We ran r2SCAN+rVV10 on Sr5P8 (space group C2/m) and found that its net magnetization is 0.0 μ_B/atom.
We ran HSE06 on Ba3Sr4O7 (space group Immm, #71) and found that its net magnetization is 0.0 μ_B/atom.
We ran r2SCAN on AgMgGaTe3 (space group C2221) and found that its net magnetization is 0.0 μ_B/atom.
We ran r2SCAN on ZrNbO4F (space group Cc, #9) and found that its net magnetization is 0.0 μ_B/atom.
When Sr2CaSn2N2 (space group P21/m) is calculated with r2SCAN, the net magnetization is 0.0 μ_B/atom.
We ran r2SCANh on Pb2ZrTiO6 (space group P4mm, #99) and found that its net magnetization is 0.0 μ_B/atom.
When TiSiO3 (space group C2/m, #12) is calculated with r2SCAN+U+rVV10 (remark: the magnetic order is undecided), the net magnetization is 0.0 μ_B/atom.
When Sc4SbS3 (space group P63/mmc) is calculated with r2SCAN, the net magnetization is 0.0 μ_B/atom.
When ScSb3Te6 (space group R-3m) is calculated with r2SCAN+rVV10, the net magnetization is 0.0 μ_B/atom.
When Li6UO6 (space group R-3m, #166) is calculated with r2SCAN, the net magnetization is 0.0 μ_B/atom.
When Ag3Cu3P2S8 (space group P1, #1) is calculated with r2SCANh, the net magnetization is 0.0 μ_B/atom.
When Hf5C4O (space group C2/m, #12) is calculated with r2SCAN, the net magnetization is 0.0 μ_B/atom.